Simulation summary

Pt5 Yb1 (P6/mmm) | DFT (PBEsol) | volume: 17.6 Å^3/atom
Si2CGe (Fmm2), (110) surface, 13.0 Å film | hybrid DFT (HSE06) (remark: doubtful: it includes the strain energy of another functional's geometry) | γ_surf: 1.18 J m⁻²